At the r²SCAN level, AlFe3Ho2 (02-21) [R-3m] shows a work function of 3.52 eV.
According to r²SCAN, Al3RuMn2 (001) [Pmma] has a work function of 4.69 eV.